Task: estimate the r2SCAN meta-GGA result for ZrTi3Fe2 (P4/mmm).
Answer: mean Bader charge on zirconium atoms -0.08 e, mean Bader charge on titanium atoms 0.96 e and mean Bader charge on iron atoms -1.40 e

Task: estimate the r2SCAN meta-GGA result for ZnAm6Si2S14 (P3).
Answer: magnitude of the Am spin magnetic moment with spin-orbit coupling 5.68 Bohr magnetons and net spin moment with SOC 35.04 μB per formula unit

Task: estimate the r²SCAN+rVV10 result for Bi3AsS6 (Cmc21).
Answer: principal component of the electric field gradient at the arsenic site -12.4 ×10²¹ V/m², EFG asymmetry parameter η at the As site 0.42, magnitude of the As quadrupole coupling constant 93.3 MHz and highest NQR transition frequency for As 48.0 MHz

Q: What does r2SCAN meta-GGA give for NbPd4Cu (C2/m)?
A: The L* is 80, the CIELAB a* is 2, the CIE 1976 b* coordinate is -3 and the CIELAB chroma is 4.